DFT results

Within PBE0-D3(BJ)//ωB97X-D3(BJ), dissociative electron attachment to gas-phase InHCl2 yielding Cl⁻ and InHCl (remark: not checked against measurements) is found to have an E_th (thermochemical, 0 K) of 0.34 eV.